Ce2InGe2 [P4/mbm] by r2SCAN → average interband dielectric loss factor ε″ over the 800–2500 nm band 30